Computed values

According to optB88-vdW, Mn substituting for Mg in MgSc3S (Pm-3m) (1 in 8) (remark: doubtful) has a DOS near EF (about ±0.4 eV) of 0.903 states/eV per atom.